Calculated properties

r2SCAN predicts that Au at the Σ5 (001) twist boundary in face-centred cubic Cu (one segregated atom for every 0.64 nm² of boundary) (remark: only its sign was checked against measurements) has a Rice-Wang embrittlement energy per solute atom, signed negative for embrittlers and positive for cohesion enhancers, solute at its lowest-energy site on either fracture surface of -0.09 eV and a ΔW_sep per unit area with the solute on its preferred fracture surface, at the most stable site of -0.02 J m⁻².
r2SCAN gives the Ru_Si substitutional defect at the (101) twin boundary in C54-type TiSi2 (1 solute atom per 0.80 nm², axes chosen with a < b < c) (remark: not checked against measurements; the host has moments that may be an artifact) a change in Griffith work of interfacial separation per solute atom (Rice-Wang, negative if embrittling), solute kept at the site where cleavage finds it of -0.56 eV, a change in work of separation per unit area (solute left in its as-cleaved position) of -0.11 J m⁻² and an E_seg^FS (substitutional in bulk TiSi2 → as-cleaved surface site, negative = bound) of -1.65 eV.
RPBE predicts that Zr at the Ir(111)/TaN(0001) coincidence interface with Ta-terminated WC-type TaN (one impurity atom per 1.02 nm², near-coincidence match of 16:13 surface cells, in-plane rotation 13.9°, misfit accommodated by straining TaN 2.7% and 2.7%) (remark: the same calculation in r2SCAN missed its lab check; an idealized interface, with no sites tried inside the TaN; the conductor would break within itself first) has a Rice-Wang embrittlement energy per solute atom, signed negative for embrittlers and positive for cohesion enhancers, solute ending up on the Ir fracture surface of -0.49 eV.
PBEsol gives (21-31) twin in hcp Ru doped with Zn at the boundary (one segregated atom for every 0.93 nm² of boundary) (remark: only its sign in r2SCAN was checked against measurements) a Rice-Wang embrittlement energy per solute atom, signed negative for embrittlers and positive for cohesion enhancers, solute at its lowest-energy site on either fracture surface of -1.42 eV.
RPBE predicts that F segregant at the Ti-terminated Cu(111)/TiN(111) coincidence interface (one impurity atom per 0.66 nm², near-coincidence match of 4:3 surface cells, in-plane rotation 30°, misfit accommodated by straining TiN -2.4% and -2.4%) (remark: the same calculation in r2SCAN missed its lab check; an idealized interface, with no sites tried inside the TiN; the conductor would break within itself first) has a Rice-Wang embrittlement energy per solute atom, signed negative for embrittlers and positive for cohesion enhancers, solute ending up on the Cu fracture surface of -0.78 eV.
PBEsol predicts that an H interstitial at the coincidence-lattice interface between Al3Sc(111) and N-terminated wurtzite AlN(000-1) (one impurity atom per 1.16 nm², near-coincidence match of 4:13 surface cells, in-plane rotation 13.9°, misfit accommodated by straining AlN 3.2% and 3.2%) (remark: the same calculation in r2SCAN missed its lab check; an idealized interface, with no sites tried inside the AlN; on the faces it's nearly two separate defects; the conductor would break within itself first; the fracture surfaces are metastable; includes a transfer of charge that parted faces wouldn't have) has a Δ(2γ_int) per solute atom in the Rice-Wang model, solute on the AlN fracture surface (negative = embrittling) of -2.19 eV.
r2SCAN predicts that Au at the Cu(111)/TaN(0001) coincidence interface with Ta-terminated WC-type TaN (one impurity atom per 0.66 nm², near-coincidence match of 4:3 surface cells, in-plane rotation 30°, misfit accommodated by straining TaN -0.6% and -0.6%) (remark: this method missed its lab check; an idealized interface, with no sites tried inside the TaN; the host has moments that may be an artifact; the conductor would break within itself first) has a Δ(2γ_int) per solute atom in the Rice-Wang model, solute on the TaN fracture surface (negative = embrittling) of -1.01 eV and a solute-induced change in the work of separation per unit area, with the solute left on the TaN fracture surface of -0.24 J m⁻².
PBEsol gives Sn segregant at the Ti-terminated Ru(0001)/TiN(111) coincidence interface (one impurity atom per 1.01 nm², near-coincidence match of 16:13 surface cells, in-plane rotation 13.9°, misfit accommodated by straining TiN 0.3% and 0.3%) (remark: the same calculation in r2SCAN missed its lab check; an idealized interface, with no sites tried inside the TiN; the conductor would break within itself first) a Rice-Wang embrittlement energy per solute atom, signed negative for embrittlers and positive for cohesion enhancers, solute ending up on the Ru fracture surface of -1.67 eV.